Relaxed structures from a DFT study of Zr on Si's site at the Lomer edge dislocation in Si (Fd-3m)

They can include metastable forms and reference structures, such as a clean host or a free molecule. Learned potentials proposed many of the starting structures, and made any amorphous part.

The defect in the dipole's cell (Si559Zr), relaxed in r2SCAN:
560
Lattice="19.118 -19.3038 -1.9265 19.1181 19.3038 1.9234 0 0 15.3992" pbc="T T T"
Si 19.191 -17.251 -0.002
Si 21.21 -15.868 -0.003
Si 17.383 -15.843 -0.002
Si 15.898 -11.677 0.001
Si 19.628 -11.74 -0.003
Si 23.468 -11.733 -0.003
Si 12.132 -11.551 0.002
Si 25.449 -10.367 -0.003
Si 14.056 -10.29 0
Si 17.786 -10.316 -0.001
Si 21.552 -10.345 -0.003
Si 8.274 -6.476 -0.003
Si 12.114 -6.475 -0.004
Si 15.828 -6.307 -0.005
Si 19.534 -6.19 -0.003
Si 23.404 -6.156 -0.006
Si 27.353 -6.027 -0.004
Si 31.273 -6.03 -0.004
Si 10.194 -5.24 -0.003
Si 6.491 -5.027 -0.003
Si 13.897 -5.024 -0.003
Si 17.58 -4.812 -0.004
Si 21.399 -4.802 -0.004
Si 25.296 -4.725 -0.009
Si 33.331 -4.729 -0.006
Si 29.315 -4.564 -0.005
Si 8.999 -1.246 -0.001
Si 11.382 -1.246 0
Si 5.403 -0.767 -0.001
Si 14.974 -0.766 -0.001
Si 1.529 -0.709 -0.002
Si 18.849 -0.707 -0.002
Si 22.724 -0.664 0.005
Si 35.882 -0.654 -0.007
Si 26.698 -0.489 0.014
Si 31.923 -0.49 -0.014
Si 18.848 -18.596 1.923
Si 17.582 -14.486 1.923
Si 21.395 -14.497 1.922
Si 19.533 -13.106 1.923
Si 23.395 -13.136 1.922
Si 15.833 -12.989 1.926
Si 10.191 -9.018 1.92
Si 14.057 -9.001 1.92
Si 17.787 -8.979 1.923
Si 21.555 -8.951 1.92
Si 25.45 -8.931 1.921
Si 29.312 -8.924 1.921
Si 12.124 -7.752 1.92
Si 8.263 -7.75 1.922
Si 15.899 -7.615 1.921
Si 19.631 -7.557 1.922
Si 23.473 -7.563 1.919
Si 27.376 -7.479 1.92
Si 10.192 -3.996 1.924
Si 6.581 -3.726 1.923
Si 13.803 -3.725 1.924
Si 17.389 -3.458 1.922
Si 21.218 -3.435 1.922
Si 25.171 -3.336 1.92
Si 33.449 -3.324 1.914
Si 29.317 -3.115 1.929
Si 8.503 -2.481 1.923
Si 11.88 -2.481 1.924
Si 4.983 -2.102 1.924
Si 15.399 -2.1 1.923
Si 19.199 -2.051 1.922
Si 23.061 -2.023 1.924
Si 35.56 -2.012 1.917
Si 27.08 -1.903 1.92
Si 31.55 -1.87 1.909
Si 7.935 1.893 1.924
Si 12.446 1.894 1.924
Si 3.933 2.019 1.924
Si 16.447 2.021 1.923
Si 20.305 2.055 1.923
Si 24.085 2.09 1.924
Si 34.509 2.104 1.922
Si 30.999 2.479 1.937
Si 10.191 3.11 1.924
Si 6.04 3.341 1.924
Si 14.341 3.342 1.924
Si 18.288 3.437 1.924
Si 22.111 3.466 1.926
Si 25.686 3.71 1.943
Si 32.918 3.734 1.926
Si 8.257 7.484 1.923
Si 12.13 7.485 1.924
Si 16.037 7.571 1.924
Si 19.876 7.567 1.927
Si 23.62 7.615 1.921
Si 27.409 7.695 1.904
Si 10.193 8.929 1.923
Si 14.057 8.936 1.924
Si 17.953 8.961 1.926
Si 21.727 8.979 1.921
Si 25.483 8.973 1.907
Si 29.314 9.002 1.918
Si 23.685 12.985 1.917
Si 16.106 13.145 1.922
Si 19.974 13.109 1.922
Si 18.109 14.5 1.922
Si 21.93 14.48 1.92
Si 27.62 2.499 1.965
Si 29.316 3.996 2.053
Si 19.199 -17.251 3.848
Si 21.215 -15.867 3.848
Si 17.391 -15.843 3.848
Si 15.901 -11.674 3.848
Si 19.632 -11.738 3.847
Si 23.47 -11.732 3.847
Si 12.144 -11.532 3.849
Si 25.449 -10.367 3.847
Si 10.196 -10.291 3.849
Si 14.066 -10.276 3.848
Si 17.789 -10.314 3.848
Si 21.554 -10.343 3.846
Si 8.272 -6.477 3.849
Si 12.111 -6.479 3.848
Si 15.827 -6.306 3.848
Si 19.532 -6.192 3.848
Si 23.398 -6.164 3.846
Si 27.351 -6.034 3.847
Si 31.277 -6.037 3.849
Si 10.192 -5.242 3.849
Si 6.49 -5.027 3.849
Si 13.894 -5.028 3.848
Si 17.579 -4.812 3.848
Si 21.396 -4.805 3.847
Si 25.29 -4.736 3.844
Si 33.331 -4.73 3.84
Si 29.317 -4.577 3.848
Si 9.001 -1.248 3.849
Si 11.383 -1.247 3.849
Si 5.408 -0.769 3.849
Si 14.975 -0.766 3.848
Si 1.539 -0.714 3.849
Si 18.848 -0.709 3.848
Si 22.722 -0.67 3.848
Si 35.901 -0.666 3.846
Si 26.666 -0.56 3.846
Si 31.963 -0.552 3.849
Si 7.543 0.542 3.849
Si 12.839 0.543 3.848
Si 3.602 0.665 3.849
Si 16.782 0.668 3.848
Si 20.658 0.711 3.847
Si 24.533 0.758 3.847
Si 34.094 0.768 3.847
Si 10.192 4.572 3.849
Si 6.168 4.74 3.848
Si 14.216 4.741 3.849
Si 18.11 4.808 3.849
Si 8.23 6.036 3.849
Si 12.154 6.036 3.849
Si 16.109 6.168 3.849
Si 21.726 10.318 3.845
Si 25.47 10.275 3.832
Si 14.057 10.372 3.848
Si 17.952 10.353 3.849
Si 16.034 11.741 3.847
Si 19.88 11.741 3.846
Si 23.624 11.667 3.838
Si 12.131 11.824 3.848
Si 22.117 15.837 3.847
Si 18.284 15.873 3.846
Si 20.306 17.247 3.847
Si 28.126 1.225 3.857
Si 30.507 1.233 3.852
Si 21.924 4.819 3.851
Si 25.605 5.023 3.857
Si 33.025 5.028 3.851
Si 29.329 5.268 3.919
Si 19.972 6.198 3.851
Si 23.678 6.31 3.852
Si 27.392 6.467 3.86
Si 31.252 6.488 3.857
Si 18.848 -18.595 5.773
Si 17.582 -14.485 5.773
Si 21.395 -14.497 5.773
Si 19.533 -13.106 5.772
Si 23.395 -13.135 5.772
Si 15.833 -12.988 5.771
Si 10.19 -9.017 5.777
Si 14.056 -9.001 5.777
Si 17.787 -8.98 5.774
Si 21.553 -8.953 5.773
Si 25.45 -8.933 5.772
Si 29.312 -8.925 5.772
Si 12.124 -7.751 5.777
Si 8.262 -7.749 5.776
Si 15.899 -7.615 5.776
Si 19.63 -7.559 5.773
Si 23.471 -7.567 5.772
Si 27.376 -7.481 5.772
Si 10.193 -3.996 5.774
Si 6.582 -3.727 5.775
Si 13.803 -3.725 5.773
Si 17.388 -3.458 5.773
Si 21.215 -3.436 5.773
Si 25.162 -3.344 5.772
Si 33.463 -3.343 5.773
Si 29.313 -3.116 5.772
Si 8.504 -2.481 5.774
Si 11.881 -2.481 5.774
Si 4.985 -2.103 5.775
Si 15.399 -2.1 5.773
Si 19.198 -2.052 5.773
Si 23.056 -2.022 5.773
Si 35.567 -2.02 5.772
Si 27.056 -1.901 5.772
Si 31.567 -1.901 5.772
Si 7.937 1.893 5.774
Si 12.447 1.894 5.774
Si 3.937 2.019 5.774
Si 16.449 2.021 5.773
Si 20.307 2.053 5.773
Si 24.104 2.091 5.773
Si 34.522 2.1 5.771
Si 27.624 2.467 5.772
Si 31.012 2.466 5.773
Si 10.192 3.11 5.774
Si 6.042 3.342 5.774
Si 14.342 3.342 5.774
Si 18.29 3.437 5.773
Si 22.117 3.458 5.773
Si 25.702 3.712 5.773
Si 32.926 3.724 5.772
Si 29.32 3.97 5.773
Si 8.257 7.484 5.773
Si 12.129 7.485 5.773
Si 16.035 7.571 5.773
Si 19.873 7.568 5.774
Si 23.61 7.627 5.773
Si 27.374 7.761 5.773
Si 10.193 8.929 5.773
Si 14.057 8.936 5.773
Si 17.95 8.962 5.774
Si 21.72 8.986 5.773
Si 25.451 9.016 5.773
Si 23.69 12.975 5.772
Si 16.106 13.145 5.77
Si 19.975 13.108 5.772
Si 18.111 14.5 5.771
Si 21.935 14.475 5.772
Si 29.329 5.268 7.628
Si 19.191 -17.251 7.698
Si 21.21 -15.868 7.698
Si 17.383 -15.842 7.697
Si 15.898 -11.677 7.696
Si 19.629 -11.74 7.699
Si 23.468 -11.733 7.698
Si 12.132 -11.551 7.695
Si 25.448 -10.368 7.698
Si 14.057 -10.29 7.697
Si 17.786 -10.316 7.698
Si 21.552 -10.344 7.699
Si 8.274 -6.476 7.702
Si 12.114 -6.475 7.701
Si 15.828 -6.307 7.702
Si 19.532 -6.192 7.698
Si 23.399 -6.164 7.698
Si 27.352 -6.034 7.698
Si 31.277 -6.037 7.696
Si 10.194 -5.24 7.7
Si 6.49 -5.026 7.701
Si 13.897 -5.025 7.7
Si 17.58 -4.813 7.7
Si 21.396 -4.805 7.698
Si 25.29 -4.736 7.7
Si 33.331 -4.73 7.705
Si 29.317 -4.577 7.696
Si 9.001 -1.247 7.698
Si 11.383 -1.246 7.699
Si 5.408 -0.769 7.7
Si 14.975 -0.766 7.698
Si 1.539 -0.714 7.699
Si 18.848 -0.708 7.699
Si 22.722 -0.67 7.698
Si 35.901 -0.666 7.697
Si 26.666 -0.56 7.699
Si 31.963 -0.552 7.695
Si 7.543 0.542 7.699
Si 12.84 0.544 7.699
Si 3.601 0.666 7.699
Si 16.783 0.668 7.698
Si 20.658 0.711 7.699
Si 24.533 0.758 7.699
Si 34.094 0.768 7.696
Si 28.126 1.225 7.688
Si 30.507 1.233 7.693
Si 10.192 4.572 7.699
Si 6.168 4.74 7.699
Si 14.216 4.741 7.699
Si 18.109 4.808 7.698
Si 21.924 4.819 7.695
Si 25.605 5.024 7.689
Si 33.025 5.029 7.693
Si 8.23 6.036 7.699
Si 12.154 6.037 7.699
Si 16.108 6.169 7.698
Si 19.972 6.199 7.696
Si 23.678 6.31 7.694
Si 27.392 6.467 7.685
Si 31.253 6.488 7.686
Si 21.725 10.319 7.701
Si 25.469 10.276 7.713
Si 14.059 10.369 7.699
Si 17.95 10.356 7.698
Si 16.032 11.745 7.698
Si 19.879 11.742 7.7
Si 23.623 11.668 7.707
Si 12.134 11.819 7.699
Si 22.12 15.834 7.698
Si 18.29 15.868 7.698
Si 20.311 17.244 7.697
Si 29.317 3.995 9.494
Si 18.832 -18.592 9.624
Si 17.579 -14.489 9.625
Si 21.391 -14.498 9.624
Si 19.531 -13.109 9.624
Si 23.393 -13.137 9.623
Si 15.841 -12.987 9.622
Si 10.196 -9.021 9.626
Si 14.052 -9.013 9.627
Si 17.787 -8.981 9.623
Si 21.554 -8.951 9.624
Si 25.45 -8.931 9.623
Si 29.312 -8.924 9.623
Si 8.267 -7.753 9.626
Si 12.127 -7.753 9.625
Si 15.895 -7.623 9.626
Si 19.63 -7.558 9.623
Si 23.472 -7.563 9.625
Si 27.376 -7.479 9.624
Si 10.192 -3.994 9.624
Si 6.581 -3.723 9.625
Si 13.804 -3.722 9.624
Si 17.39 -3.457 9.624
Si 21.218 -3.435 9.623
Si 25.171 -3.336 9.624
Si 33.449 -3.324 9.631
Si 29.317 -3.115 9.616
Si 8.503 -2.479 9.624
Si 11.881 -2.479 9.624
Si 4.983 -2.101 9.625
Si 15.4 -2.098 9.623
Si 19.2 -2.051 9.624
Si 23.06 -2.023 9.621
Si 35.559 -2.011 9.627
Si 27.08 -1.903 9.624
Si 31.55 -1.87 9.635
Si 7.935 1.894 9.624
Si 12.446 1.895 9.623
Si 3.933 2.02 9.624
Si 16.447 2.022 9.623
Si 20.305 2.056 9.623
Si 24.085 2.09 9.622
Si 34.509 2.105 9.62
Si 27.62 2.499 9.58
Si 31 2.479 9.609
Si 10.191 3.11 9.624
Si 6.04 3.342 9.624
Si 14.341 3.343 9.623
Si 18.288 3.437 9.623
Si 22.111 3.466 9.621
Si 25.686 3.71 9.603
Si 32.917 3.734 9.618
Si 8.257 7.484 9.624
Si 12.13 7.485 9.624
Si 16.037 7.571 9.624
Si 19.875 7.569 9.619
Si 23.62 7.615 9.625
Si 27.408 7.696 9.641
Si 10.193 8.929 9.624
Si 14.058 8.936 9.625
Si 17.952 8.963 9.621
Si 21.727 8.98 9.625
Si 25.482 8.974 9.638
Si 29.314 9.002 9.626
Si 23.684 12.986 9.629
Si 16.106 13.144 9.628
Si 19.974 13.11 9.626
Si 18.109 14.501 9.626
Si 21.93 14.481 9.627
Si 19.139 -17.241 11.548
Si 21.181 -15.868 11.547
Si 17.311 -15.837 11.548
Si 15.901 -11.679 11.548
Si 19.629 -11.74 11.548
Si 23.469 -11.733 11.547
Si 12.124 -11.576 11.548
Si 25.449 -10.367 11.547
Si 14.048 -10.304 11.548
Si 17.787 -10.315 11.548
Si 21.552 -10.344 11.547
Si 8.274 -6.476 11.549
Si 12.115 -6.476 11.548
Si 15.828 -6.308 11.548
Si 19.534 -6.191 11.548
Si 27.353 -6.027 11.548
Si 31.273 -6.03 11.548
Si 10.194 -5.241 11.549
Si 6.491 -5.027 11.549
Si 13.897 -5.025 11.548
Si 17.58 -4.813 11.548
Si 21.398 -4.802 11.549
Si 29.315 -4.564 11.549
Si 8.999 -1.244 11.549
Si 11.382 -1.244 11.549
Si 5.403 -0.766 11.55
Si 14.975 -0.765 11.548
Si 18.85 -0.706 11.548
Si 22.724 -0.664 11.54
Si 26.698 -0.49 11.53
Si 7.539 0.543 11.549
Si 12.839 0.545 11.549
Si 3.594 0.667 11.549
Si 16.782 0.669 11.548
Si 20.659 0.715 11.549
Si 24.543 0.76 11.537
Si 34.066 0.779 11.549
Si 28.161 1.337 11.524
Si 10.192 4.572 11.549
Si 6.166 4.74 11.549
Si 14.218 4.741 11.549
Si 18.115 4.808 11.548
Si 21.928 4.823 11.545
Si 25.635 5.008 11.53
Si 33.039 5.028 11.549
Si 29.455 5.1 11.45
Si 8.23 6.035 11.549
Si 12.155 6.036 11.549
Si 16.112 6.168 11.549
Si 19.978 6.203 11.542
Si 31.265 6.473 11.537
Si 21.727 10.317 11.549
Si 14.057 10.372 11.549
Si 17.954 10.35 11.55
Si 19.88 11.74 11.549
Si 12.131 11.824 11.55
Si 23.403 -6.157 11.55
Si 25.296 -4.725 11.553
Si 33.331 -4.729 11.551
Si 1.528 -0.707 11.551
Si 35.881 -0.653 11.551
Si 31.923 -0.49 11.558
Si 30.518 1.36 11.604
Si 23.695 6.306 11.554
Si 27.5 6.384 11.561
Si 25.473 10.271 11.554
Si 16.036 11.739 11.551
Si 23.626 11.664 11.551
Si 22.114 15.841 11.551
Si 18.283 15.874 11.552
Si 20.304 17.25 11.55
Si 18.832 -18.593 13.472
Si 17.579 -14.489 13.471
Si 21.392 -14.498 13.471
Si 19.531 -13.109 13.471
Si 23.394 -13.137 13.471
Si 15.841 -12.987 13.475
Si 10.196 -9.021 13.471
Si 14.052 -9.013 13.47
Si 17.786 -8.981 13.473
Si 21.554 -8.952 13.472
Si 25.451 -8.931 13.472
Si 29.313 -8.924 13.472
Si 8.267 -7.753 13.472
Si 12.127 -7.753 13.472
Si 15.895 -7.623 13.471
Si 19.63 -7.559 13.472
Si 23.472 -7.564 13.472
Si 27.377 -7.478 13.472
Si 10.193 -3.994 13.473
Si 6.581 -3.724 13.473
Si 13.804 -3.722 13.473
Si 17.391 -3.455 13.471
Si 21.222 -3.429 13.472
Si 25.183 -3.311 13.472
Si 33.449 -3.322 13.472
Si 29.314 -3.094 13.472
Si 8.503 -2.479 13.473
Si 11.881 -2.478 13.473
Si 4.982 -2.102 13.474
Si 15.401 -2.098 13.472
Si 19.201 -2.049 13.472
Si 23.062 -2.01 13.472
Si 35.559 -2.014 13.471
Si 31.555 -1.865 13.472
Si 27.077 -1.843 13.472
Si 26.9 1.746 13.472
Si 7.927 1.894 13.474
Si 12.441 1.894 13.474
Si 3.912 2.022 13.474
Si 16.439 2.021 13.473
Si 24.033 2.049 13.472
Si 20.284 2.054 13.473
Si 34.386 2.135 13.472
Si 30.642 2.787 13.473
Si 10.186 3.11 13.474
Si 6.028 3.342 13.474
Si 14.336 3.342 13.474
Si 18.278 3.436 13.473
Si 22.073 3.48 13.472
Si 25.568 3.72 13.473
Si 32.754 3.752 13.472
Zr 28.278 4.06 13.472
Si 8.257 7.484 13.474
Si 12.131 7.485 13.474
Si 16.038 7.57 13.474
Si 19.88 7.562 13.473
Si 23.621 7.621 13.473
Si 27.414 7.69 13.472
Si 10.194 8.929 13.474
Si 14.058 8.936 13.474
Si 17.956 8.958 13.474
Si 21.726 8.981 13.473
Si 25.487 8.972 13.473
Si 29.319 8.997 13.472
Si 23.685 12.984 13.473
Si 16.106 13.144 13.475
Si 19.974 13.109 13.474
Si 18.109 14.5 13.474
Si 21.931 14.48 13.473
Si 30.518 1.36 15.341
Si 7.539 0.542 15.399
Si 12.838 0.544 15.398
Si 3.594 0.666 15.399
Si 16.782 0.668 15.398
Si 20.659 0.715 15.396
Si 24.543 0.76 15.407
Si 34.067 0.779 15.394
Si 28.162 1.339 15.42
Si 10.192 4.572 15.398
Si 6.166 4.74 15.398
Si 14.218 4.741 15.399
Si 18.115 4.808 15.399
Si 21.928 4.822 15.401
Si 25.634 5.008 15.414
Si 33.039 5.028 15.395
Si 8.23 6.035 15.398
Si 12.155 6.036 15.399
Si 16.112 6.168 15.399
Si 19.979 6.202 15.404
Si 23.695 6.306 15.391
Si 27.5 6.383 15.383
Si 31.264 6.473 15.406
Si 17.954 10.35 15.398
Si 21.727 10.317 15.397
Si 25.473 10.271 15.391
Si 14.057 10.372 15.398
Si 16.036 11.739 15.398
Si 19.88 11.74 15.398
Si 23.626 11.664 15.394
Si 12.131 11.824 15.398
Si 22.114 15.84 15.397
Si 18.283 15.873 15.398
Si 20.304 17.248 15.397
Si 29.455 5.098 15.495
